We ran PET-OMat-S (machine-learned potential) on ScMnFeCoC (Pmmm) and found that its excess enthalpy over a mechanical mixture of P4/mmm ScMnCo₂C and P4/mmm ScMnFe₂C is -6.399 meV/atom.